Simulation summary

diantimony trioxide (No. 59) was studied in MACE-MPA-0 (machine-learned potential) (remark: doubtful: it includes the strain energy of another functional's geometry), where its energy relative to the Pccn phase equals 163.9 meV/atom.